Calculations on a sodium monovacancy in Na₂Cu₂ZrS₄ (C2/m, no. 12) (in the growth that favours it most) with r2SCAN with HSE06 band edges (remark: further charges may be stable) yield a formation energy with Fermi level at valence band top (charge -1) of 0.67 eV.
With r2SCAN+rVV10 with HSE06 band edges, we obtain for a silicon antisite on the selenium site in CaAg₂SiSe₄ (I222, no. 23) (in the growth that favours it most) (remark: further charges may be stable) a formation energy with Fermi level at valence band top (charge -1) of 2.73 eV and a formation energy with Fermi level at valence band top (charge -2) of 2.94 eV.
With r2SCAN+rVV10 with HSE06 band edges, we obtain for N on Se's site in Te2Se (P63mc) (in the growth that favours it most) a formation energy with Fermi level at valence band top (charge +3) of 2.39 eV, a formation energy with Fermi level at valence band top (charge +1) of 3.72 eV and a formation energy with Fermi level at valence band top (charge -1) of 3.73 eV.
Calculations on a native niobium interstitial in Au₃NbTe₄ (P4̄3m, no. 215) (in the growth that favours it most) with r2SCAN+rVV10 with HSE06 band edges yield a formation energy with Fermi level at valence band top (charge +3) of 2.40 eV, a formation energy with Fermi level at valence band top (charge +2) of 2.30 eV, a formation energy with Fermi level at valence band top (charge +1) of 2.48 eV, a formation energy with Fermi level at valence band top (charge 0) of 3.42 eV and a formation energy with Fermi level at valence band top (charge -1) of 4.53 eV.
Calculations on a fluorine dopant on a tellurium site in chalcopyrite copper gallium ditelluride (in the growth that favours it most) with r2SCAN+rVV10 with HSE06 band edges (remark: further charges may be stable) yield a formation energy with Fermi level at valence band top (charge +1) of 1.73 eV, a formation energy with Fermi level at valence band top (charge -1) of 2.86 eV, a formation energy with Fermi level at valence band top (charge -2) of 4.19 eV and a formation energy with Fermi level at valence band top (charge -3) of 5.43 eV.
With r2SCAN+rVV10 with HSE06 band edges, we obtain for a magnesium dopant on an indium site in Zn₃In₂Se₆ (R3, no. 146) (site 3a at 0 0 0.16, in the growth that favours it most) (remark: further charges may be stable) a formation energy with Fermi level at valence band top (charge 0) of 0.95 eV and a formation energy with Fermi level at valence band top (charge -1) of 1.36 eV.
With r2SCAN with HSE06 band edges, we obtain for a chlorine dopant on an oxygen site in MgTe₂O₅ (Pbcn, no. 60) (site 8d at 0.19 0.21 0.18, in the growth that favours it most) a formation energy with Fermi level at valence band top (charge +1) of 0.30 eV, a formation energy with Fermi level at valence band top (charge 0) of 2.60 eV and a formation energy with Fermi level at valence band top (charge -1) of 4.36 eV.
Calculations on H vacancy in KZr(HPO4)(PO4) (P2/c) (in the growth that favours it most) with r2SCAN with HSE06 band edges yield a formation energy with Fermi level at valence band top (charge +1) of 0.92 eV, a formation energy with Fermi level at valence band top (charge 0) of 1.99 eV and a formation energy with Fermi level at valence band top (charge -1) of 3.60 eV.